DFT results

C32H16Cl2N8Sn [No. 2] by HSE06 hybrid DFT -> calculated band gap 1.3 eV
Ca2AgAtO6 [R3] by HSE06 hybrid DFT -> calculated band gap 0.5 eV
Ce2Mn3Cu9P7 [No. 174] by r2SCAN meta-GGA -> calculated band gap 0.0 eV
SrBiO3 [No. 15] by HSE06 hybrid DFT -> calculated band gap 1.4 eV
C16H15FN4O [No. 2] by r²SCAN+rVV10 -> calculated band gap 2.8 eV
Cs3Rb3Te2Se4 [P-62m] by r²SCAN+rVV10 -> calculated band gap 0.9 eV
K2NaCoH6 [No. 225] by HSE06 hybrid DFT -> calculated band gap 4.0 eV
BaSn(SO4)2 [No. 147] by HSE06 hybrid DFT -> calculated band gap 5.1 eV
FeInCrF6 [No. 5] by HSE06 hybrid DFT -> calculated band gap 3.2 eV
Rb2AsHCl6 [No. 8] by HSE06 hybrid DFT -> calculated band gap 4.2 eV
FrMnGaF6 [Imma] by HSE06 hybrid DFT -> calculated band gap 4.5 eV
Rb2TeI2Br4 [I4/m] by HSE06 hybrid DFT -> calculated band gap 2.2 eV
Cs3NdSb2O6 [No. 164] by HSE06 hybrid DFT (remark: 4f levels left out) -> calculated band gap 3.9 eV
Hf4GaSb [P4/mcc] by r2SCAN meta-GGA -> calculated band gap 0.0 eV
TaVSe3 [C2/m] by HSE06 hybrid DFT -> calculated band gap 0.2 eV
Au2Te3Se [P-1] by HSE06 hybrid DFT -> calculated band gap 0.0 eV